Calculated properties

Task: estimate the HSE06 result for interstitial O close to the interfaces between SiO2 and both polar basal faces of 4H-SiC (model 3) (0.3 Å into the 4H-SiC from interface 1, the Si face, (0001), of 4H-SiC against SiO2, bonded to 2 Si at charge 0, bonded to 2 Si at charge -2) (remark: one site in one model; shallow levels aren't counted; the defect moves or rebonds away from this site; its depth differs with its charge).
Answer: q(E_F = E_VBM), 4H-SiC 0.00 e and most stable charge state when E_F lies at the CBM of 4H-SiC -2 e